Simulation summary

ordered In₀.₅Al₀.₅Cl₃ (space group #5) / rev-vdW-DF2 / lowest optical phonon at the zone centre (negative if imaginary) 78.66 cm⁻¹ / onset of strong absorption (10 per μm) 3.940 eV / reflectance at 589 nm 11.34 % / refractive index at 589 nm 2.016 / extinction coefficient at 589 nm 0.000 / refractive index at 193 nm 2.237
Zr₃Bi₂As (space group #63) / PET-OMAD-S (machine-learned potential) / lowest optical phonon at the zone centre (negative if imaginary) 38.14 cm⁻¹
VTaGe (space group #139), on the lattice of HfTaGe / SCAN+rVV10 / net magnetic moment 0.72 μB per atom
Ca₂LaPO₆ (space group #14) / HSE06 hybrid DFT / calculated smallest direct gap 5.668 eV
BeHgGe₂P₄ (space group #39) / DFT (PBEsol) (remark: doubtful) / mean electron effective mass 0.27 electron masses
ordered KAuSe₀.₅S₂.₅ (space group #5) / r2SCAN meta-GGA / calculated band gap 1.97 eV
HfTi₃CN₂ (space group #1), -0.8% uniaxial strain along [100] / r2SCAN meta-GGA / longest distance from C to its first shell of neighbours 2.221 Å / mean transverse strain 0.197 %
C₉H₆FNO₃Se (space group #2) / rVV10 (remark: doubtful) / hole mass (harmonic mean over directions) 2.843 m_e
RbHfBr₃ (space group #194) / M06-SX / calculated band gap 0.00 eV
K2BaIrO4 (space group I-4m2) / SCAN (remark: doubtful: it includes the strain energy of another functional's geometry) / formation energy -1.78 eV per atom
Ag₂CuSnSe₄ (space group #82) / SevenNet-l3i5 (machine-learned potential) / volume 26.5 Å³ per atom
Bi₂SbS₄ (space group #74) / DFT-LDA (remark: doubtful: it relaxed to a cell whose proportions differ from the given one's by over 8%) / volume 25.4 Å³ per atom
Li2HgGeTe2S2 (space group C2) / DFT (PBEsol) / mean electron effective mass 0.51 electron masses
Ag₄Au₅Zn (space group #10), +1% uniaxial strain along [100] / r2SCAN+SOC / density of states within about 0.2 eV of the Fermi level 0.267 states/eV per atom
V₇Cr₆ (space group #166), +4.5% biaxial strain in the (0001) plane / OFR2 (remark: doubtful: the average over energy may be far from the value at the Fermi level itself, and can even change the other way) / density of states within about 0.4 eV of the Fermi level 1.024 states/eV per atom
W₃VSe₈ (space group #187) / r2SCAN+rVV10 (remark: doubtful: so small a gap may close between the k-points) / calculated band gap 0.04 eV